First-principles data

With GFN1-xTB (tight binding), we obtain for Co3NiSi8 (space group Cmmm) (-0.8% biaxial strain in the (001) plane) a strain energy per atom of 1.060 meV per atom and an average of the two in-plane principal stresses (tension taken as positive) of -1.774 GPa. Calculations on ordered TaMoS2.5Se1.5 (space group Pm) (+4.5% shear strain between [100] and [010]) with PBE+D3(BJ) yield a strain energy per atom of 8.631 meV per atom and a shear stress of 3.224 GPa.